{"compound": "4H-SiC", "system": "Pt_Si, 4H polytype, hexagonal silicon site, q = -1, 3 unpaired spins, without phonon-carrier scattering, defect density 1e20 cm⁻³, orientation-averaged", "method": "PBEsol (partly with r2SCAN force constants) + T-matrix and Boltzmann transport", "remark": "the same calculation in r2SCAN missed its lab check on dopants that give free carriers; the defect's scattering is probably a little low; leaves out scattering by the defect's spin or reorientation; from a small supercell, whose images affect the defect strongly", "lattice thermal conductivity reduction at 300 K [%]": 70, "1/κ_defective − 1/κ_pristine at 300 K [m K/kW]": 5.5}